| compound | space group | method | formation energy [eV per atom] |
|---|---|---|---|
| SnTaS2 | P6_3/mmc | HSEsol | -1.0 |
| Ag3AuTe2 | P21 | r2SCAN+rVV10 | -0.1 |
| NaScZr2Se6 | P-31m | r2SCAN+rVV10 | -1.7 |
| BaSrFeO4 | Aea2 | r2SCAN+U | -2.5 |
| cubic Laves phase LuCo2 | - | DFT (PBE) | -0.3 |
| Bi2TeSe | P3m1 | r2SCAN+rVV10 | -0.3 |
| RbFeVO4 | I-4 | r2SCAN meta-GGA | -2.2 |
| LaCo3B2 | Cmcm | r2SCAN meta-GGA | -0.3 |
| KBa2Ta3O10 | Amm2 | r2SCAN+rVV10 | -3.2 |
| Ca2Bi2TeCl5 | R-3m | r2SCAN+rVV10 | -1.9 |
| BaFeCu5As2 | Pmm2 | r2SCAN+rVV10 | -0.3 |
| ZrCuSiAs | P4/nmm | r2SCAN meta-GGA | -0.7 |
| Na3PdSb | P213 | r2SCAN meta-GGA | -0.4 |
| Cs2Cd3Se4 | Ibam | HSE06 hybrid DFT | -1.0 |
| KBaBe4As4 | P4/mmm | DFT (PBE) | -0.5 |
| BiSbPoS2 | P21/c | r2SCAN+rVV10 | -0.2 |
| LaLu(BO3)2 | P21/m | DFT (PBE) | -3.0 |
| K2TlTaS4 | I-42m | r2SCAN meta-GGA | -1.2 |
| Sr2FeOsO6 | P2_1/c | r2SCAN meta-GGA | -2.2 |
| As3POS5 | P2_1/m | r2SCAN+D4 | -0.4 |
| CsMgSb | P2_13 | r2SCAN meta-GGA | -0.6 |
| h-indium manganite | P6_3cm | r2SCAN+U | -2.0 |
| MgFeCo2 | Fm-3m | r2SCAN meta-GGA | 0.1 |
| LaAl2Ge2 | P-3m1 | DFT (PBEsol) | -0.5 |
| Rb2CuZn3Sb4 | P4_2/mcm | r2SCAN+rVV10 | -0.3 |
| Be6B2Se9 | P31m | r2SCAN meta-GGA | -0.7 |
| LaFe2Ni3 | P6/mmm | r2SCAN meta-GGA | -0.1 |
| Li2VIO7 | P-1 | r2SCAN+U | -1.6 |
| BaTm2NiO5 | Immm | DFT (PBE) | -2.7 |
| KBa4Sb3O | I4/mcm | r2SCAN meta-GGA | -1.6 |
| Na2CrSe2 | Cmcm | DFT (PBE) | -0.7 |
| Fe4Co3O2 | I4/mmm | DFT (PBE) | -0.4 |